Simulation summary

According to r2SCAN+rVV10, a Ru atom (bonded to 8 C) of intact adsorbed RuCpEt(CO)2 on hydroxylated monoclinic HfO2(-111) surface (2.3 terminal OH/nm², 2.3 bridging OH/nm²) (adsorbed at an areal density of 0.76/nm²) has a length of the shortest ruthenium–carbon bond of 1.82 Å, a length of the longest ruthenium–carbon bond of 2.30 Å and a height above the topmost non-hydrogen atom of the adsorbate-free surface of 2.5 Å.